Calculated properties

compound  case  method  remark  result
amorphous multicomponent oxide with In, Ga and Zn cations in a mole ratio of 1:3:6  O atom (neighbours Ga at 1.88 Å (which has 4 O), Zn at 1.93 Å (4 O), Zn at 1.96 Å (4 O)), defect-free, quenched sample 3, 1 eV broadening, energy scale calibrated to ZnO's measured peak  r2SCAN with a full core hole  not checked against measurements; a learned potential made the glass  σ_abs at the only O K-edge peak 1.15 Mb
amorphous InGaZnO4 (cooled at 270 K/ps)  O atom (neighbours Ga at 1.80 Å (which has 4 O), Ga at 1.85 Å (4 O), In at 2.24 Å (6 O)), defect-free, quenched sample 2, 1 eV broadening, energy scale calibrated to ZnO's measured peak  r2SCAN with a full core hole  not checked against measurements; a learned potential made the glass  O K-edge XAS peak cross-section (1st of 2 peaks) 1.23 Mb; oxygen K-edge photoabsorption cross section at peak 2 of 2 0.63 Mb
amorphous In-Ga-Zn oxide (In:Ga:Zn = 2:2:1)  mean spectrum of 8 random O atoms, defect-free, quenched sample 4, 1 eV broadening, energy scale calibrated to ZnO's measured peak  r2SCAN with a full core hole  not checked against measurements; a learned potential made the glass  σ_abs at the only O K-edge peak 0.97 Mb
amorphous multicomponent oxide with In, Ga and Zn cations in a mole ratio of 3:1:2  O atom (neighbours Zn at 1.98 Å (which has 4 O), In at 2.16 Å (5 O), In at 2.17 Å (6 O), In at 2.59 Å (5 O)), defect-free, quenched sample 2, 1 eV broadening, energy scale calibrated to ZnO's measured peak  r2SCAN with a full core hole  not checked against measurements; a learned potential made the glass  O K-edge XAS peak cross-section (1st of 2 peaks) 0.92 Mb; oxygen K-edge photoabsorption cross section at peak 2 of 2 0.42 Mb